{"formula": "samarium gadolinium aluminum oxide (SmGd3Al4O12)", "sg": "Pm, #6", "xc": "r2SCAN", "E_form [eV/atom]": -3.60}